DFT results

the RPA on formation and cohesion (on r2SCAN's orbitals) gives SrCaSi in Pnma an atomisation energy per atom within the random phase approximation (RPA) of 3.02 eV per atom and a random-phase-approximation (RPA) formation energy of -0.50 eV per atom.
DFT-HSE06 gives Ba₂Sc₂O₅ in Pbam a calculated minimum direct band gap of 4.34 eV.
DFT-HSE06 gives MgCd₂O₃ in Imm2 a calculated band-gap energy of 1.93 eV.
derived from the RPA on the volume (on r2SCAN's orbitals) gives α-strontium aluminate a density (RPA) of 3.54 g/cm³.
DFT-r2SCAN predicts that the strontium pyroniobate (0 1 0) surface in Cmcm has an ionisation energy of 6.71 eV.
DFT (LDA) predicts that LaNiSb in P6₃/mmc has an average volume per atom of 22.4 Å³ per atom.
DFT-r2SCAN gives Gd2Co2Cu in Immm a magnetic moment of 2.52 μ_B/atom.
r2SCAN+rVV10 predicts that SnGe₃Te₄ in R3m has a density of 6.10 g/cm³, a formation energy ΔE_cp relative to the most competing phases of 38 meV/atom and a cohesive energy E_c of 3.29 eV per atom.
HSE06+D3 predicts that AgScSe₂ in P3̄m1 has a calculated minimum direct band gap of 2.02 eV, a calculated E_g^SOC of 1.20 eV, a density of 6.24 g/cm³ and a formation energy ΔE_cp relative to the most competing phases of -28 meV/atom. Measurements on AgScSe2 (orthorhombic, AgErSe2 type, P212121) find a density of 5.33 g/cm³ (X-ray density).
r2SCAN+rVV10 gives the Zn₂Sn₂As₃P (1 0 0) surface in C2 (remark: may be polar) a surface energy per unit area of 1.09 J/m2.
DFT-r2SCAN gives orthorhombic perovskite cadmium hafnate an average volume per atom of 12.4 Å³ per atom.
r2SCAN+DMFT at 600 K with a fixed double counting, paramagnetic gives LiV₂N₃ in P6₃/mcm (double counting: fixed, bands: r2scan, kelvin: 600) a gap in the paramagnetic DMFT spectral function of 0.0 eV, a m*/m_DFT from DMFT of 1.34, a γ per formula unit (DMFT) of 11.9 mJ/(mol K²), a largest dynamically screened local magnetic moment along a single axis in the paramagnetic phase (DMFT) of 0.28 μB and a largest single-axis instantaneous local moment from dynamical mean-field theory of 1.66 μB.
DFT-r2SCAN predicts that diplatinum silicide in I4/mmm has a shear modulus μ of 75 GPa and an elastic modulus (E) of 203 GPa.
DFT-r2SCAN gives ZrAgIn₂ in P4/mmm a density of 8.57 g/cm³, a formation energy ΔE_cp relative to the most competing phases of -13 meV/atom, a cohesive energy E_c of 3.65 eV per atom and a N(E_F) of 0.35 per eV per atom.
r2SCAN+rVV10 gives CaHgZn₂Te₄ in I4̄2m an E_form of -0.65 eV per atom.
DFT-r2SCAN gives Rb₂CrSe₃ in C2/c (remark: the magnetic order is undecided) a magnetic moment of 0.33 μ_B/atom.
DFT-r2SCAN predicts that Ba₃Ti₂O₇ in Fmm2 has a r2SCAN electronic dielectric constant of 4.86.
DFT-r2SCAN predicts that MgCr₃VS₈ in R3m has a density of 3.31 g/cm³, a formation energy ΔE_cp relative to the most competing phases of 42 meV/atom and a cohesive energy E_c of 4.19 eV per atom.
r2SCAN+U+rVV10 predicts that MnIn₂I₈ in C2/c has a shear modulus μ of 6 GPa and an elastic modulus (E) of 16 GPa.
r2SCAN+rVV10 gives the Cd₅TeS₄ (1 3 2) surface in I4̄ a surface energy per unit area of 0.52 J/m2.
DFT-r2SCAN gives tetragonal silver indium sulfide an incompressibility of 59 GPa. In the lab, it shows a bulk modulus of 54.1 GPa (chalcopyrite).
DFT-r2SCAN predicts that MgTiN₂ in R3̄m has an energy released on O₂ uptake of 7.33 eV per molecule and a first-step O₂ uptake by mass of 16.0 %.
DFT-r2SCAN predicts that YFe₂Al in R3̄m has an average volume per atom of 16.5 Å³ per atom.
r2SCAN+U gives Fe₉Ti₇O₂₄ in P1 (remark: the magnetic order is undecided) a largest atom-resolved magnetic moment of 3.93 μB, a saturation magnetic polarisation J_s of 0.77 T and a ferromagnetic stabilization energy relative to the lowest competing magnetic order of -32.1 meV per magnetic atom.
DFT-r2SCAN gives Sc₇Tl₃ in Immm (remark: the magnetic order is undecided) a magnetic moment of 0.39 μ_B/atom.
r2SCAN+rVV10 predicts that the Cs₂TlYBr₆ (1 0 0) surface in Fm3̄m (remark: perhaps lowered by a distortion) has a surface energy per unit area of 0.19 J/m2.
DFT-r2SCAN gives Sr₂SF₂ in P3̄m1 a density of 3.94 g/cm³, a formation energy ΔE_cp relative to the most competing phases of 27 meV/atom and a cohesive energy E_c of 5.16 eV per atom.
DFT-r2SCAN gives MnAl3 in Cmcm a magnetic moment of 0.00 μ_B/atom.
a learned potential, harmonic, on a structure that the potential relaxed and DFT didn't gives Ti₂V₂C₃ in R3̄m a lowest zone-center optical phonon frequency (MLIP, imaginary shown as negative) of 126 cm^-1, a maximum phonon frequency at Γ from a machine-learned interatomic potential (no NAC) of 720 cm^-1, a lowest vibrational wavenumber among modes that double the unit cell (machine-learned force field, negative when imaginary) of 58 cm^-1, a MLIP minimum phonon frequency ω_min (negative if imaginary, otherwise 0) of 0 cm^-1, a highest phonon frequency from a machine-learned interatomic potential of 738 cm^-1 and a ⟨ω_ph⟩ (ML potential) of 436 cm^-1.
DFT-r2SCAN gives EuNiIn₄ in Cmcm an E_form of -0.43 eV per atom.
DFT-r2SCAN gives La₆MoO₁₂ in R3̄ a magnetic moment of 0.00 μ_B/atom.
r2SCAN+U predicts that Li₄Ni₃Ti₃Nb₂O₁₆ in P1 has a magnetic moment of 0.00 μ_B/atom.